First-principles data

Compound  Case  Functional  Remark  Result
H2O on the Al-terminated (110) surface of D0₂₃ ZrAl3  -  rev-vdW-DF2  -  ZPE change on adsorption 0.07 eV; Bader charge on the adsorbate (net) -0.11 e; ΔWF on adsorption, 1.47 nm² per adsorbate -0.34 eV; highest unscaled harmonic adsorbate frequency ω_max 3579 1/cm
Al(dmap)I2 adsorbed on Al-terminated NiAl(100)  dmap: 1-dimethylamino-2-propoxide  rev-vdW-DF2  some starts fell apart, so it may be short-lived  ZPE change on adsorption -0.03 eV; Bader charge on the adsorbate (net) -1.55 e; ΔWF on adsorption, 1.49 nm² per adsorbate -0.41 eV; highest unscaled harmonic adsorbate frequency ω_max 3024 1/cm